Computed values

rhombohedral CoNiSi₄ (R-3m) / rev-vdW-DF2 / density of states within about 0.2 eV of the Fermi level: 0.179 states/eV per atom
rhombohedral Ga₂Al₃P₃As₂ (R3m), (11-20) surface plane, 4.0 Å thick layer / PBE / ionization energy: 5.67 eV
tetragonal Ni₃Cu (I4/mmm), (100) surface plane, 7.1 Å thick layer / MEAM (force field) / surface energy: 1.74 J/m2
hexagonal zirconium(III) nitride (ZrN) (P6₃/mmc), Hf_Zr center, 25% Hf doping / WC / density of states within about 0.4 eV of the Fermi level: 0.287 states/eV per atom
rhombohedral InCu₃O₂ (R-3m) / PBE (remark: doubtful: it includes the strain energy of another functional's geometry) / energy of formation: -0.44 eV/atom
tetragonal CaPd₂As₂ (I4/mmm), (100) surface plane, 4.4 Å thick layer / revPBE (remark: doubtful: it includes the strain energy of another functional's geometry) / surface energy: 0.66 J/m2
tetragonal LaSbTe (P4/nmm), (100) surface plane, 10.9 Å thick layer / PBEsol / work function: 4.37 eV
trigonal TiSnSi₂O₈ (P3m1) / MS2 / calculated band gap: 3.92 eV
monoclinic BiSbTe₃ (P2/m), two-dimensional (2D) nanosheet, 1L / optB88-vdW (remark: doubtful: it includes the strain energy of another functional's geometry) / energy of formation: -0.09 eV/atom
trigonal NiCuAl₃ (P-3m1), Au_Cu center, site fraction 1/6 / PBEsol / density of states within about 0.4 eV of the Fermi level: 0.207 states/eV per atom
rhombohedral nickel monogermanide (NiGe) (R-3m) / PW91 / calculated band gap: 0.00 eV
hcp copper, (11-20) surface plane, 3.8 Å thick layer / PBE / density of states within about 0.2 eV of the Fermi level: 0.298 states/eV per atom
orthorhombic HfPtGe₂ (Pmn2₁), (100) surface plane, 7.6 Å thick layer / BLYP / density of states within about 0.2 eV of the Fermi level: 0.560 states/eV per atom
B1 rubidium bromide, (001) surface plane, 17.0 Å thick layer / LDA / surface energy: 0.19 J/m2
rhombohedral Si₄GeSn₃ (R3m), V_Si[0] center (site 3 of 4), supercell size: 32 atoms, reference: pure elements / PBEsol / defect formation energy: 1.40 eV
L12 PtAu₃ / PBEsol (remark: doubtful) / density of states within about 0.4 eV of the Fermi level: 0.443 states/eV per atom
PbTe (I4/mmm), neutral Pb vacancy, under +1% of biaxial strain in the (001) plane, 32-atom cell, Pb-rich / MACE-MPA-0 (machine-learned potential) / defect formation energy: 1.57 eV
trigonal ZrHfS₂Se₂ (P-3m1), Zr_Hf[0] center, supercell size: 24 atoms, reference: pure elements / r2SCAN (remark: doubtful: it includes the strain energy of another functional's geometry) / defect formation energy: 0.00 eV
rock-salt silver monochloride (Fm-3m), (001) surface plane, 5.6 Å thick layer / PBE0@PBE / ionization energy: 7.38 eV; vs measured: AgCl (Fm-3m): ionisation energy = 6 eV (photoemission threshold)
orthorhombic Zr₄GaAl₃ (Pmmm) / MACE-MPA-0 (machine-learned potential) / shear modulus (Hill average): 55.92 GPa / Young's modulus (Hill average): 143.0 GPa / highest zone-centre vibration of the computed cell: 293.1 cm⁻¹
trigonal Co₄Cu₃ (P3m1) / optB86b-vdW / density of states within about 0.4 eV of the Fermi level: 0.827 states/eV per atom / spin polarisation near the Fermi level: -48.77 % / largest spin moment on one atom: 1.578 μB
hcp metallic silver (P6₃/mmc), (11-20) surface plane, 8.6 Å thick layer / BLYP / work function: 3.99 eV; vs measured: Ag (Fm-3m): work function = 4.74 eV
anhydrous lithium hydroxide (LiOH), two-dimensional (2D) nanosheet / PBE / electron affinity: 1.19 eV
M'-type lutetium orthotantalate, (010) surface plane, 16.2 Å thick layer / PBEsol / ionization energy: 7.72 eV